Relaxed structures from a DFT study of Ge on Y's site next to Hf on Y's site in Y2O3 (Ia-3); on the Y site with 6 O at a mean 2.28 Å and the Y site with 6 O at a mean 2.28 Å

They can include metastable forms, forms that only their symmetry keeps from distorting, and reference structures, such as a clean host or a free molecule. Many lattices were held, and may come from another functional. Learned potentials proposed many of the starting structures, and made any amorphous part.

A supercell with the defect (1 Ge, 1 Hf, 96 O and 62 Y atoms, charge -1, net moment 1 μB), relaxed in HSE06:
160
Lattice="0 -10.6089 -10.6089 -10.6089 10.6089 0 10.6089 0 -10.6089" pbc="T T T"
O 6.788 -6.687 -20.175
O 9.551 -9.208 -19.826
O 1.293 -0.928 -19.766
Y 7.605 -5.301 -18.566
Y -2.306 -0.008 -18.551
Y 5.282 -2.64 -18.239
Y 0.011 2.645 -18.236
O 9.226 -6.358 -17.413
O 3.918 -4.254 -17.405
O 1.378 1.044 -17.389
O 6.346 -6.793 -17.296
O 1.035 -3.808 -17.292
O -1.038 -1.492 -17.299
O 6.778 -3.918 -16.969
O 3.794 -1.375 -16.974
O -1.491 1.377 -16.955
Y 7.957 -7.606 -15.91
Y 0.014 -5.341 -15.881
Y 5.302 -5.312 -15.912
Y 2.649 -3.004 -15.912
Y -2.636 -2.328 -15.912
Y 0 0.001 -15.908
Y 5.294 0.002 -15.917
Y 2.647 2.306 -15.907
O 3.819 -6.712 -14.857
O -1.479 -3.938 -14.863
O 9.12 -3.904 -14.878
O 1.492 -1.384 -14.868
O -3.796 1.374 -14.871
O 3.997 -9.637 -14.475
O 4.258 -3.824 -14.535
O -4.234 -1.505 -14.544
O 6.325 -1.491 -14.535
O 1.04 1.486 -14.528
O -1.043 3.818 -14.533
O 6.685 -6.346 -14.426
O 1.389 -4.262 -14.417
O -1.369 -1.057 -14.424
O 3.92 1.043 -14.416
Y 5.305 -7.96 -13.575
Y 0.004 -2.666 -13.606
Y 3.013 -5.321 -13.252
Y -2.986 -0.002 -13.264
Y 2.3 -0.001 -13.258
Y 7.58 -0.025 -13.258
Y -2.293 5.322 -13.27
Y -2.295 -5.336 -13.25
Y 0.033 -8.048 -12.863
Y -5.292 -2.667 -12.938
Y 5.293 -2.658 -12.911
Ge -7.638 0.463 -12.944
Y 0.004 2.658 -12.911
O -6.662 -1.038 -12.176
O 1.404 -6.399 -12.116
O -3.931 -4.267 -12.095
O 6.688 -4.248 -12.101
O 3.918 -1.038 -12.097
O -1.359 1.042 -12.105
O 1.388 4.261 -12.093
O 4.318 -6.724 -11.989
O -1.041 -3.838 -11.991
O 1.043 -1.492 -11.992
O -4.198 1.502 -11.994
O 6.358 1.494 -11.979
O 4.26 3.823 -11.98
O -1.061 6.772 -12.004
O -3.824 -1.377 -11.66
O 1.497 1.383 -11.653
O -1.475 3.929 -11.653
O -1.488 -6.74 -11.641
O 3.814 -3.912 -11.65
O 6.771 -1.389 -11.647
O 1.082 -9.09 -11.09
Y -8.029 -2.244 -10.665
Y 2.684 -7.657 -10.623
Y -5.319 -5.288 -10.606
Y 0.013 -5.337 -10.607
Y -2.651 -3.001 -10.617
Y 2.645 -2.307 -10.606
Y 0.005 -0.002 -10.606
Y 5.292 -0.005 -10.601
Hf 10.56 -0.014 -10.594
Y -5.317 0.059 -10.634
Y -2.63 2.313 -10.605
Y 7.951 2.278 -10.583
Y 2.646 3.007 -10.604
Y -5.297 5.316 -10.599
Y 0.005 5.327 -10.63
Y -2.638 7.615 -10.632
O 1.486 -3.927 -9.583
O -1.485 -1.383 -9.586
O 3.808 1.381 -9.565
O -3.794 3.934 -9.554
O 1.498 6.736 -9.566
O -1.472 9.274 -9.594
O -6.766 1.391 -9.509
O -6.412 -1.476 -9.266
O 1.044 -6.761 -9.2
O -4.266 -3.805 -9.234
O 4.263 -1.499 -9.234
O -1.028 1.489 -9.237
O 1.037 3.838 -9.233
O -4.229 6.805 -9.228
O -1.386 -4.269 -9.13
O 1.381 -1.054 -9.119
O 6.672 1.04 -9.101
O -3.92 1.053 -9.135
O -6.673 4.249 -9.123
O 3.917 4.269 -9.117
O -1.366 6.376 -9.119
Y -0.007 -2.655 -8.299
Y -5.287 2.661 -8.292
Y 5.291 2.654 -8.3
Y 0.002 7.969 -8.312
Y 2.301 -5.315 -7.965
Y -7.623 0.026 -7.966
Y -2.303 0 -7.957
Y 2.296 5.32 -7.96
Y 3.001 -0.009 -7.945
Y -2.98 5.309 -7.95
Y 0.003 2.648 -7.604
Y -5.304 7.937 -7.613
O -3.953 -1.036 -6.809
O 1.388 1.049 -6.824
O -1.365 4.27 -6.779
O -6.67 6.328 -6.813
O -3.906 9.529 -6.806
O 1.04 -3.852 -6.713
O -1.087 -1.488 -6.714
O -6.354 1.498 -6.673
O 4.274 1.471 -6.692
O -4.242 3.816 -6.678
O 3.84 -1.396 -6.365
O -1.519 1.397 -6.386
O 1.512 3.935 -6.367
O -9.125 3.911 -6.342
O -3.806 6.674 -6.345
Y 0.003 -5.292 -5.301
Y -2.651 -2.293 -5.318
Y 0.028 0.026 -5.255
Y 2.617 2.293 -5.294
Y -2.639 2.994 -5.292
Y -5.307 5.299 -5.307
Y -7.983 7.613 -5.309
Y -5.271 10.584 -5.344
O 1.294 -1.536 -4.498
O -3.824 1.378 -4.252
O -6.795 3.917 -4.256
O 0.916 1.701 -4.057
O -1.077 3.821 -3.884
O -6.337 6.781 -3.928
O -1.43 -1.014 -3.821
O -3.936 4.257 -3.804
O -9.227 6.328 -3.795
Y 0.018 -2.558 -3.017
Y -5.306 2.655 -2.995
Y -7.609 5.313 -2.659
O -1.382 0.874 -1.382
O -9.857 9.118 -1.158
O -6.82 6.723 -1.049
